[r2SCAN+rVV10] otherwise H-covered Ge(110), band of the antisymmetric stretch of H bonded to B and Ge (one mode per cell) at the reacting site after the step B2H6(g) → BH3* + BH3(g) (at two bonded surface atoms (bare Ge and bare Ge)), 1.4 nm² cell (remark: not checked against measurements; the product may have lower forms): infrared intensity (per cell, field normal to the surface) = 26 km/mol
[GGA-PBEsol] amorphous SiO2 with 4.1 OH per nm², band of the rock of SiH3 bonded to O (2 modes per cell) at the reacting site after the step O-H* + SiH3(NiPr2) → O-SiH3* + HNiPr2, 1.5 nm² cell (remark: not checked against measurements; one small patch, and a learned potential made the glass; the product may have lower forms; less sure, as it couples to atoms that were held): infrared intensity (per cell, field normal to the surface) = 26 km/mol
[rev-vdW-DF2] Si(001)-2×1 surface without adsorbates, band of the rock of SiH2 bonded to Cl and Ge (one mode per cell) at the reacting site after the step SiH3Cl(g) → SiH2Cl* + H* (at the two atoms of one dimer (bare Si and bare Ge)), 2.4 nm² cell (remark: not checked against measurements; the product may have lower forms): infrared intensity (per cell, field normal to the surface) = 1.6 km/mol
[rev-vdW-DF2] clean Mo(110), band of the rock of NH2 bonded to two Mo (mixed with the twist of NH2 bonded to two Mo; 2 modes per cell) at the reacting site after the step N2H4 → NH2* + NH2* (N2H4 dissociates at its N-N bond), 1.1 nm² cell (remark: not checked against measurements; the product may have lower forms): infrared intensity (per cell, field normal to the surface) = 0.1 km/mol
[GGA-PBEsol] bare amorphous InGaZnO4, band of the umbrella of CH3 bonded to Ga (one mode per cell) at the reacting site before the step AlMe2* → AlMe* + Me* (earlier: AlMe3 monomer dissociates at its bond to Me), 1.2 nm² cell (remark: not checked against measurements; one small patch, and a learned potential made the glass): infrared intensity (per cell, field normal to the surface) = 1.5 km/mol
[rev-vdW-DF2] hydroxylated α-Al2O3(0001), with 15.3 bridging OH per nm², band of the Mo-O stretch of O bonded to two Al and Mo (mixed with the Al-O stretch of OH bonded to two Al; Al-O stretch of O bonded to two Al and Mo; one mode per cell) at the reacting site after the step O-H* + MoOCl4 → O-MoOCl3* + HCl, 1.4 nm² cell (remark: not checked against measurements; the product may have lower forms; less sure, as it couples to atoms that were held): infrared intensity (per cell, field normal to the surface) = 100 km/mol
[GGA-PBEsol] (10-10) face of beta-Si3N4 carrying 4.5 NH2 sites and 4.5 NH sites per nm², band of the Si-N stretch of NH2 bonded to Hf and Si (mixed with the wag of NH2 bonded to Si; 2 modes per cell) at the reacting site after the step N-H* + Hf(NMe2)4 → N-Hf(NMe2)3* + HNMe2, 1.3 nm² cell (remark: not checked against measurements; the product may have lower forms; rough, from few k-points): infrared intensity (per cell, summed over both in-plane directions) = 410 km/mol
[GGA-PBEsol] bare W(110), band of the antisymmetric deformation of CH3 bonded to C (4 modes per cell) at the reacting site after the step Ru(dmbd)(CO)3 → Ru(dmbd)(CO)2* + CO* (dmbd = 2,3-dimethylbutadiene), 1.1 nm² cell (remark: not checked against measurements; the product may have lower forms): infrared intensity (per cell, field normal to the surface) = 18 km/mol
[GGA-PBEsol] diamond (111) slab with every top-layer C capped by a single H, band of the antisymmetric N-C stretch of CH3 bonded to N (mixed with the rock of CH3 bonded to N; 3 modes per cell) at the reacting site after the step C-H* + Hf(NMe2)4 → C-Hf(NMe2)3* + HNMe2, 0.9 nm² cell (remark: not checked against measurements; the product may have lower forms): infrared intensity (per cell, field normal to the surface) = 4.9 km/mol
[r2SCAN+rVV10] clean Ta(110), band of the bend of CH bonded to two C and two Ta (mixed with the bend of CH bonded to two C and Ta; C-C stretch of CH bonded to two C and Ta; the 4th highest in wavenumber of 9 such; 2 modes per cell) at the reacting site after the step RuCp2 → Ru(C5H5)* + C5H5*, 1.2 nm² cell (remark: not checked against measurements; the product may have lower forms): infrared intensity (per cell, field normal to the surface) = 0.8 km/mol
[rev-vdW-DF2] iridium(111) carrying a quarter monolayer of oxygen in fcc hollows, (2×2), band of the C-C stretch of CH bonded to two C and Ru (mixed with the bend of CH bonded to two C and Ru; the higher in wavenumber of 2 such; 2 modes per cell) at the reacting site after the step RuCp2 → Ru(C5H5)* + C5H5*, 1.0 nm² cell (remark: not checked against measurements; the product may have lower forms): infrared intensity (per cell, field normal to the surface) = 0.4 km/mol
[r2SCAN+rVV10] hydroxylated m-HfO2(-111) with 2.3 terminal and 2.3 bridging OH groups per nm², band of the Ti-Cl stretch of Cl bonded to Ti (mixed with the antisymmetric Hf-O stretch of O bonded to three Hf and Ti; antisymmetric Hf-O stretch of OH bonded to two Hf; one mode per cell) at the reacting site after the step O-H* + TiCl4 → O-TiCl3* + HCl, 1.3 nm² cell (remark: not checked against measurements; the product may have lower forms; less sure, as it couples to atoms that were held): infrared intensity (per cell, field normal to the surface) = 36 km/mol
[r2SCAN+rVV10] ruthenium(0001) carrying a quarter monolayer of oxygen in hcp hollows, (2×2), band of the symmetric W-F stretch of F bonded to W (one mode per cell) at the reacting site after the step WF6 → WF5* + F*, 1.0 nm² cell (remark: not checked against measurements; the product may have lower forms): infrared intensity (per cell, field normal to the surface) = 140 km/mol
[GGA-PBEsol] Si0.5Ge0.5(100)-(2×1), with one H on each dimer atom, band of the bend of GeH bonded to Ge and two Si (mixed with the bend of GeH bonded to two Ge and Si; 4 modes per cell), 1.2 nm² cell (remark: not checked against measurements; one random arrangement of the alloy): infrared intensity (per cell, field normal to the surface) = 0.7 km/mol
[rev-vdW-DF2] clean Co(0001), band of the symmetric Co-Cl stretch of Cl bonded to three Co (mixed with the motion of the slab's own bonds; one mode per cell) at the reacting site after the step HfCl4 → HfCl3* + Cl*, 0.8 nm² cell (remark: not checked against measurements; the product may have lower forms): infrared intensity (per cell, field normal to the surface) = 1.1 km/mol